Calculated properties

HISS run on Ga2RaBr6, V_Ra× in a sheet, 36-atom cell finished: ionization energy = 6.56 eV
HSE06 run on Cu2AuSiS4(100) (I-42m, no. 121), 13.4 Å film finished: density of states within about 0.2 eV of the Fermi level = 0.418 states/eV per atom